DFT results

Within r²SCAN ΔSCF on r²SCAN+rVV10 geometries, a Cl atom (in C2H3Cl2HfO2; bonded to Hf; one of 2 alike) of the adsorbed product of the step O-HfCl3* + AcOH → O-HfCl2(OAc)* + HCl (earlier: HfCl4 binds at O-H and loses Cl as HCl) on α-cristobalite SiO2(101) with 4.9 Q³ silanols/nm² (coverage 0.61 per nm²) (remark: its lab check passed, but had no case like this; the product may have lower forms) is found to have a core-level Cl 2p3/2 binding energy (from the vacuum level of the adsorbate-free surface, calibrated to one measured line) of 204.74 eV.
Within HSE, a nitrogen atom occupying an oxygen lattice site next to a nitrogen atom occupying an oxygen lattice site in monoclinic ZrO2 (charge +3, spin 1/2, on the O site with 3 Zr at a mean 2.09 Å and the O site with 3 Zr at a mean 2.09 Å, about C1 symmetry, nucleus: O with 4 Zr at 2.15 to 2.27 Å, 2.99 Å from the atom with the most spin) is found to have an isotropic ¹⁷O hyperfine coupling a of -2.84 MHz, an axial ¹⁷O hyperfine coupling b (A∥ = a + 2b) of -2.20 MHz, a net spin on the atom (in its Voronoi cell) of 0.014 electrons and a net p spin on the atom (in its PAW sphere) of 0.010 electrons.